{"formula": "LaRhN", "sg": "No. 123", "xc": "r²SCAN", "mean atomic volume [Å3/atom]": 18}
{"formula": "K2PtSb2", "sg": "No. 63", "xc": "GGA-PBE", "enthalpy of formation [eV per atom]": -0.4}
{"formula": "La5Te4I2", "sg": "No. 166", "xc": "vdW-DF3-opt2", "crystallographic density D_x [g cm⁻³]": 6.22, "decomposition energy (negative if stable) [meV atom⁻¹]": 8, "DOS at the Fermi level [per eV per atom]": 0.74}
{"formula": "Au3NbTe4", "sg": "No. 164", "xc": "r²SCAN+rVV10", "calculated energy band gap [eV]": 0.0}
{"formula": "TiNi2", "sg": "I4/mmm", "xc": "r²SCAN", "enthalpy of formation [eV per atom]": -0.4}
{"formula": "TlSbTeSe", "sg": "No. 6", "case": "start: r²SCAN", "xc": "G0W0 from r²SCAN", "minimum direct G0W0 band gap (r2SCAN starting point) [eV]": 0.78, "r2SCAN-based G0W0 direct–fundamental gap difference [eV]": 0.22}
{"formula": "Ba3Yb2O5Br", "sg": "No. 123", "xc": "r²SCAN+rVV10", "enthalpy of formation [eV per atom]": -3.1}
{"formula": "Ba2AgP", "sg": "No. 225", "xc": "HSEsol", "calculated smallest direct gap [eV]": 0.85, "crystallographic density D_x [g cm⁻³]": 5.71}